Task: estimate the PBE result for LaBiAl2O6 [R32] (biaxially strained by +0.75% in the (0001) plane).
Answer: hole mass (harmonic mean over directions) 1.804 m_e, energy relative to the unstrained cell 1.407 meV/atom and mean in-plane stress, positive in tension 3.012 GPa

Task: estimate the mBJ result for Al4P3As [P-4m2].
Answer: hole mass (harmonic mean over directions) 0.420 m_e

Q: What does rev-vdW-DF2 give for Ga4Cl7 [R-3m]?
A: The hole mass (harmonic mean over directions) is 2.559 m_e.

Q: What does rev-vdW-DF2 give for Pb3AsPO8 [R3m] (remark: doubtful)?
A: The hole mass (harmonic mean over directions) is 1.775 m_e.

Q: What does r2SCAN give for GeSi3O8 [C2]?
A: The hole mass (harmonic mean over directions) is 2.418 m_e.

Task: estimate the vdW-DF-cx result for CsRbGe2Br6 [P4/mmm].
Answer: hole mass (harmonic mean over directions) 0.068 m_e

Task: estimate the PBE result for Cs2CdSe2O6 [R-3m] (-1.5% biaxial strain in the (10-10) plane) (remark: doubtful).
Answer: hole mass (harmonic mean over directions) 2.165 m_e

Task: estimate the r2SCAN result for Mg3CdZn2O6 [Pm] (remark: doubtful).
Answer: hole mass (harmonic mean over directions) 0.887 m_e

Q: What does PBEsol give for Mg2Zn3S5 [R3m] (biaxially strained by -1.5% in the (0001) plane)?
A: The hole mass (harmonic mean over directions) is 0.514 m_e, the energy relative to the unstrained cell is 4.050 meV/atom and the mean in-plane stress, positive in tension is -2.027 GPa.

Task: estimate the PBEsol result for YSc3GaN5 [Cm].
Answer: hole mass (harmonic mean over directions) 0.532 m_e

Task: estimate the rev-vdW-DF2 result for AsI3 [R-3].
Answer: hole mass (harmonic mean over directions) 0.952 m_e

Q: What does PBEsol give for Hf2Zr3O10 [R-3m] (+1% biaxial strain in the (0001) plane)?
A: The hole mass (harmonic mean over directions) is 0.706 m_e, the energy relative to the unstrained cell is 1.880 meV/atom and the mean in-plane stress, positive in tension is 2.998 GPa.

Q: What does PBEsol give for MgCdZn8Se10 [P3m1] (biaxially strained by +1.5% in the (10-10) plane)?
A: The hole mass (harmonic mean over directions) is 0.405 m_e, the energy relative to the unstrained cell is 3.237 meV/atom and the mean in-plane stress, positive in tension is 1.549 GPa.

Task: estimate the PBE result for ScGaN2 [R-3m].
Answer: hole mass (harmonic mean over directions) 0.662 m_e

Task: estimate the optB88-vdW result for W2SeTe3 [P-3m1] (P-3m1 order with 20% unlike pairs) (remark: doubtful).
Answer: hole mass (harmonic mean over directions) 0.677 m_e

Task: estimate the PW91 result for a 2D sheet of GeSb2SeTe3 (in-plane ε_xx = ε_yy = -1.2%).
Answer: hole mass (harmonic mean over directions) 0.255 m_e

Q: What does mBJ give for LiGaO2 [Pna21] (+1% biaxial strain in the (010) plane)?
A: The hole mass (harmonic mean over directions) is 1.652 m_e.

Task: estimate the r2SCAN result for lithium tantalate (LiTaO3) [R-3c] (biaxially strained by +3% in the (0001) plane).
Answer: hole mass (harmonic mean over directions) 1.899 m_e and mean in-plane stress, positive in tension 8.050 GPa

Q: What does optB88-vdW give for In6TeSSe4 [Cm]?
A: The hole mass (harmonic mean over directions) is 0.259 m_e.

Task: estimate the PBEsol+U result for Cd2SSe [R3m].
Answer: hole mass (harmonic mean over directions) 0.200 m_e

Q: What does r2SCAN give for titanium orthosilicate (TiSiO4) [P2] (under uniaxial strain of -2.4% in the [010] direction) (remark: doubtful)?
A: The hole mass (harmonic mean over directions) is 2.175 m_e.

Task: estimate the r2SCAN result for alumina (Al2O3) [Pnnm] (pressurized to 8 GPa) (remark: doubtful).
Answer: hole mass (harmonic mean over directions) 2.351 m_e

Q: What does PBE+D3(BJ) give for As2Te3 [C2/m] (+0.8% uniaxial strain along [100]) (remark: doubtful: the gap is so narrow that the bands may be inverted)?
A: The hole mass (harmonic mean over directions) is 0.116 m_e.
In experiments on unstrained As2Te3 (C2/m), the hole mass is 0.5 m_e.

Task: estimate the LDA result for Sc2InN3 [P-3m1].
Answer: hole mass (harmonic mean over directions) 0.399 m_e